## Ge, single vacancy (VGe), at the measured lattice, charge -1, spin 1/2, about Cs symmetry, nucleus: Ge with 3 Ge at 2.49 Å, with the most spin
HSE06 results
remark: probably depends on the cell's size; sensitive to the k-mesh; rough, as it's sensitive to the k-mesh; the isotropic part lacks core polarization
principal ⁷³Ge hyperfine value (smallest in size): -167 MHz
principal ⁷³Ge hyperfine value (middle in size): -167 MHz
principal ⁷³Ge hyperfine value (largest in size): -208 MHz

## process SiCl(OH)2(g) + e⁻ → Si(OH)2(g) + Cl⁺(g) + 2e⁻
PBE0-D3(BJ)//ωB97X-D3(BJ) results
remark: not checked against measurements
thermochemical threshold energy at 0 K: 15.86 eV